Computed values

Formula; Symmetry; Case; Functional; Volume [Å³/atom]
Mo4AuGeC2; P-6m2, no. 187; uniaxial strain ∥ [11-20]: -0.8%; HISS; 13.2
manganese silver indium telluride (MnAgIn2Te4); I-42m, no. 121; under biaxial strain of +1.5% in the (001) plane; PET-OMat-S (machine-learned potential); 35.5